Crystal; Space group; Theory; Result
Al8Ni4Sc; I4/mmm; r²SCAN; "shortest Ni–Al bond length 2.47 Å; shortest Sc–Al bond length 2.88 Å"
HfTi2Ga4; I4/mmm; r²SCAN; bulk resistivity times mean free path along the axis where the product is largest 17.9 ×10⁻¹⁶ Ω m²
La2RuIr3; P63/mmc; r²SCAN; "spectral width of the hyperbolic regime 0.00 eV; mean imaginary part of the interband dielectric function from 800 to 2500 nm 54"
RaH2SiP4O14; P-1; r²SCAN; effective mass of electrons 0.52 m_0
NbRhBa2O6; Fm-3m; r2SCAN shifted to the HSE06 gap; "zero-frequency electronic refractive index 2.35; high-frequency dielectric constant 5.52; real refractive index (589 nm) 2.44; V-number 19; optical absorption edge at 1 μm⁻¹ (direct transitions only) 3.35 eV; theoretical absorption onset relative to the band gap 0.53 eV"
InPd4Y2Ge3; P-4m2; r²SCAN; "unscreened Drude plasma energy 4.99 eV; unscreened plasma energy (minimum over polarisation directions) 4.74 eV; lowest plasmon energy ħω_pl 14.42 eV; plasmonic quality factor −ε1/ε2 at 633 nm 0.55; solar absorptance at zero transmittance 39 %; luminous transmittance of a 10 nm thick film 39 %"
C6H19N4O7P; P2_1; r2SCAN+rVV10 shifted to the HSE06 gap; "zero-frequency electronic refractive index 1.58; high-frequency dielectric constant 2.51; real refractive index (589 nm) 1.60; birefringence Δn at long wavelengths 0.099; Δn at 589 nm 0.105; V-number 65"
K2B12H12; Fm-3; r²SCAN; "shortest B–H bond length 1.20 Å; shortest K–H bond length 2.88 Å"